Computed values

Q: What does rev-vdW-DF2 on r2SCAN+rVV10 geometries give for one Xe atom in densified amorphous SiO2 (remark: not checked against measurements; the glass is a bond-switching model)?
A: The binding energy at the deepest site in the host (free gas as zero, negative if bound, median across 5 cells) is 0.88 eV.

Q: What does rev-vdW-DF2 on r2SCAN+rVV10 geometries give for one CO molecule in organosilicate glass (SiCOH) in porous form (methyl:Si = 2:3, cell formula Si27C18O45H54) (remark: not checked against measurements; the glass is a bond-switching model)?
A: The binding energy at the deepest site in the host (free gas as zero, negative if bound, median across 5 cells) is -0.22 eV.

Q: What does rev-vdW-DF2 on r2SCAN+rVV10 geometries give for one Ar atom in non-crystalline SiBCN with 8 atom % H (represented by Si28B24N54C8H10) (remark: not checked against measurements; the glass is a bond-switching model; in some cells counted from a lower form of the glass)?
A: The binding energy at the deepest site in the host (free gas as zero, negative if bound, median across 5 cells) is -0.27 eV.